Calculated properties

At the r²SCAN level, a (0 1 1)-oriented surface of orthorhombic La2Pd6Si (Immm) shows a surface energy σ of 1.0 J m⁻².
According to r²SCAN, orthorhombic Ir8Lu5Sc5Si20 (Amm2) has a shear modulus of elasticity of 64 GPa and a Young's modulus of elasticity of 167 GPa.
At the r2SCAN+rVV10 level, Tl2HfO3 (Pnma) shows a calculated energy band gap of 2.2 eV.
At the r²SCAN level, rhombohedral AlCoMo4Ti2 (R-3m) shows a net magnetic moment μ of 0.0 Bohr magnetons per atom.
According to HSE06+D3, tetragonal BaF12P2 (P-421m) has a calculated smallest direct gap of 10.35 eV and a mass per unit volume of 3.24 g cm⁻³.
According to r²SCAN, a (10-11)-oriented surface of hexagonal GeN2Sc3 (P63/mmc) has a surface energy σ of 1.6 J m⁻².
At the r²SCAN level, a (3 1 2)-oriented surface of monoclinic Ga9Rh3Sc2 (C2/c) shows a surface energy σ of 1.5 J m⁻².
At the r²SCAN level, orthorhombic CuKSe3Zr (Cmcm) shows a V/N of 24 Å3/atom.
At the r²SCAN level, tetragonal BiCu3Se4 (I-42m) shows a mass per unit volume of 6.36 g cm⁻³, an energy above the lowest-energy combination of other phases of 38 meV/atom, a cohesive energy (E_coh) of 3.24 eV per atom and an electronic density of states at the Fermi level N(E_F) of 0.56 per eV per atom.
At the r²SCAN level, the (010) surface of La3Ru (Pnma) shows a workfunction of 2.6 eV.
At the HSE level, Sr8O7(O2) (R-3m) shows a calculated energy band gap of 4.7 eV.
According to HSE, Mg2GaPN4 (Pmn21) has a calculated smallest direct gap of 4.05 eV.
At the r2SCANh level, triclinic Ca8CsGa9O42Si6Ta2Te (P1) shows a formation enthalpy of -2.7 eV per atom.
According to r²SCAN, hexagonal Be3HgTe4 (P63mc) has a V/N of 25 Å3/atom.
According to r²SCAN, trigonal In2N3Zn2 (P-3m1) has a bulk modulus K of 115 GPa.
At the r²SCAN level, V(Se)⁰ in rhombohedral AlCaLiSbSe2Sr (R-3m) shows a vacancy-induced change in total magnetic moment of 0.00 μ_B.
According to r2SCAN+D4, rhombohedral BiSe (R-3m) has a mass per unit volume of 8.22 g cm⁻³, an energy above the lowest-energy combination of other phases of 145 meV/atom and an electronic density of states at the Fermi level N(E_F) of 0.64 per eV per atom. Experiment gives BiSe (hexagonal, P-3m1) a density of 8.4 g/cm³.
At the the study of adsorption in HSE06+D4 (starting from r2SCAN's structures) level, a (0 1 0)-oriented surface of triclinic Cu2Mo4O13 (P-1) shows a HSE06-D4 adsorption energy of H2O of -0.85 eV.
According to r²SCAN, a (4 0 1)-oriented surface of monoclinic Dy2O3 has a surface energy σ of 1.1 J m⁻².
At the HSE level, Ti8Ge16O47Se (P1) shows a calculated energy gap including spin-orbit interaction of 3.31 eV and an energy above the lowest-energy combination of other phases of 56 meV/atom.
At the r2SCAN+rVV10 level, orthorhombic FeTe (Cmc21) shows a net magnetic moment μ of 0.0 Bohr magnetons per atom.
According to r²SCAN, V(O)⁰ in α-Cs2MoO4 (Pnma) has a vacancy-induced change in total magnetic moment of 0.00 μ_B.
According to r2SCAN+rVV10, monoclinic ordered RhIn0.8Al0.2 (C2/m) has a mass per unit volume of 10.60 g cm⁻³, an energy above the lowest-energy combination of other phases of 41 meV/atom, a cohesive energy (E_coh) of 4.96 eV per atom and an electronic density of states at the Fermi level N(E_F) of 0.34 per eV per atom.
At the r²SCAN level, a (1 1 0)-oriented surface of tetragonal ordered Ta0.5Nb0.5 (P4/nmm) shows a surface energy σ of 2.4 J m⁻².
At the r²SCAN level, hexagonal N2Re2V (P63/mmc) (rich: N) shows a surface energy γ of the lowest-energy face in its most stable termination at the nitrogen-rich limit of 1.48 J m⁻².
At the DD-r2SCANH level, MgBeSi2C3 (P63/mmc) shows a calculated energy band gap of 2.7 eV.
At the r2SCAN+U level, perovskite O3TiY (Pnma) shows a bulk modulus K of 188 GPa. As measured, it has a bulk modulus of 163 GPa (GdFeO3-type perovskite, isothermal, from high-pressure compression).
According to HSE, monoclinic Br4Cl6Mg4Ru (C2/m) has a calculated smallest direct gap of 3.36 eV and a calculated energy gap including spin-orbit interaction of 3.11 eV.
At the r2SCAN+rVV10 level, trigonal Bi2Li2RbSbSe3Te3 (P3m1) (no spin) shows a formation enthalpy of -0.7 eV per atom.
At the r²SCAN level, tetragonal ordered ZrGe0.75Si1.25 (I-4m2) shows a calculated energy band gap of 0.0 eV.
At the r²SCAN level, tetragonal SiTiZr (I4/mmm) shows a V/N of 18 Å3/atom.
At the r²SCAN level, cubic Co16Lu15Ni17 (F-43m) shows a formation enthalpy of -0.3 eV per atom.